Relaxed structures from a DFT study of H2 adsorbed on Ru(10-15) precovered with 1.2 cymene per nm²

They can include metastable forms and reference structures, such as a clean host or a free molecule. Learned potentials proposed many of the starting structures, and made any amorphous part.

A slab (C20H30Ru100), relaxed in rev-vdW-DF2 with the first 50 atoms held:
150
Lattice="14.2115 0 0 -6.4626 11.9131 0 0 0 27.5" pbc="T T F"
Ru 7.378 0.919 6
Ru 6.086 3.301 6
Ru 4.793 5.684 6
Ru 3.501 8.067 6
Ru 2.208 10.449 6
Ru 0.273 0.148 6.134
Ru -1.02 2.53 6.134
Ru -2.312 4.913 6.134
Ru -3.605 7.296 6.134
Ru -4.897 9.678 6.134
Ru 4.793 1.058 6.803
Ru 3.501 3.441 6.803
Ru 2.208 5.824 6.803
Ru 0.916 8.206 6.803
Ru -0.377 10.589 6.803
Ru 11.899 0.287 6.937
Ru 10.607 2.67 6.937
Ru 9.314 5.053 6.937
Ru 8.022 7.435 6.937
Ru 6.729 9.818 6.937
Ru 2.208 1.198 7.607
Ru 0.916 3.581 7.607
Ru -0.377 5.963 7.607
Ru -1.669 8.346 7.607
Ru -2.962 10.729 7.607
Ru 9.314 0.427 7.741
Ru 8.022 2.81 7.741
Ru 6.729 5.192 7.741
Ru 5.437 7.575 7.741
Ru 4.144 9.957 7.741
Ru -0.377 1.338 8.41
Ru -1.669 3.72 8.41
Ru -2.962 6.103 8.41
Ru -4.254 8.485 8.41
Ru -5.547 10.868 8.41
Ru 6.729 0.567 8.544
Ru 5.437 2.949 8.544
Ru 4.144 5.332 8.544
Ru 2.852 7.714 8.544
Ru 1.559 10.097 8.544
Ru 11.25 1.477 9.214
Ru 9.957 3.86 9.214
Ru 8.665 6.242 9.214
Ru 7.372 8.625 9.214
Ru 6.08 11.008 9.214
Ru 4.144 0.706 9.348
Ru 2.852 3.089 9.348
Ru 1.559 5.471 9.348
Ru 0.267 7.854 9.348
Ru -1.026 10.237 9.348
Ru 8.672 1.622 10.033
Ru 7.38 4.005 10.02
Ru 6.088 6.387 10.011
Ru 4.795 8.764 10.007
Ru 3.498 11.148 10.009
Ru 1.568 0.85 10.126
Ru 0.276 3.23 10.124
Ru -1.012 5.617 10.122
Ru -2.306 8 10.111
Ru -3.606 10.38 10.122
Ru 6.077 1.756 10.784
Ru 4.785 4.137 10.786
Ru 3.495 6.526 10.793
Ru 2.197 8.911 10.791
Ru 0.904 11.287 10.784
Ru 13.186 0.991 10.937
Ru 10.582 5.744 10.932
Ru 9.298 8.127 10.938
Ru 8.008 10.514 10.944
Ru 11.88 3.348 10.952
Ru -1.702 11.404 11.617
Ru 10.577 1.123 11.712
Ru 3.474 1.87 11.656
Ru 9.293 3.499 11.733
Ru 2.183 4.271 11.652
Ru 7.997 5.878 11.746
Ru 0.89 6.664 11.651
Ru 6.71 8.265 11.716
Ru -0.405 9.048 11.656
Ru 5.401 10.627 11.711
Ru 0.93 2.057 12.334
Ru -0.423 4.434 12.323
Ru -1.722 6.787 12.325
Ru -3.006 9.154 12.333
Ru -4.286 11.527 12.328
Ru 7.984 1.242 12.47
Ru 6.676 3.651 12.467
Ru 5.379 6.007 12.472
Ru 4.09 8.386 12.473
Ru 2.819 10.754 12.468
Ru 11.289 4.631 13.082
Ru 10.002 6.946 13.084
Ru 8.72 9.332 13.112
Ru 7.408 11.722 13.134
Ru 12.59 2.235 13.185
Ru 4.179 3.835 13.222
Ru 2.901 6.194 13.229
Ru 1.626 8.569 13.232
Ru 5.437 1.425 13.322
Ru 0.317 10.954 13.331
H 7.458 8.626 14.527
H -2.353 9.314 14.754
H 4.582 11.721 14.763
C 11.971 0.369 14.92
H -0.087 8.192 14.885
C 0.079 1.818 15.027
H 1.016 2.391 15.03
H -2.86 11.879 15.031
C 4.683 0.119 15.09
C 0.174 0.378 15.173
C 7.42 0.442 15.214
C 11.871 1.771 15.19
H 8.112 3.135 15.157
C 6.709 11.519 15.171
H 8.498 0.604 15.313
C 6.568 1.624 15.333
C -1.132 2.54 15.3
C -0.948 10.834 15.253
H 10.901 2.211 15.429
H 5.63 9.71 15.406
C 5.165 1.409 15.472
H -0.265 4.513 15.472
C 7.701 9.176 15.487
H 8.7 9.663 15.464
C 0.444 11.046 15.49
H -5.344 11.874 15.527
H 6.52 3.769 15.628
C -1.658 9.537 15.601
H -2.032 4.469 15.7
C 7.209 2.92 15.752
C -0.741 8.332 15.772
C 6.563 10.148 15.809
H 4.504 2.187 15.861
C -1.093 3.92 15.893
H -1.336 7.41 15.865
H 1.088 10.276 15.916
H 7.775 8.36 16.224
H -0.105 8.424 16.667
H 7.508 2.868 16.816
H -3.265 10.513 16.752
C -2.529 9.702 16.86
H -0.954 3.862 16.988
H -3.077 8.769 17.063
C 6.401 10.317 17.331
H 5.578 11.009 17.562
H -1.903 9.932 17.737
H 6.181 9.349 17.807
H 7.322 10.72 17.78
H 0.533 5.198 19.222
H 0.049 4.976 19.75
